First-principles data

a rearranged form of fluorinated β-Ga2O3(010), with terminal F and bridging F, after replacing 0.7 O per nm² by 2 F each, 1.37 nm² cell by r²SCAN+rVV10 (remark: a rebuilt layer, which a real surface needn't reach) -> vacuum level shift relative to the unmodified surface, referenced to the electrostatic potential deep in the slab 0.09 eV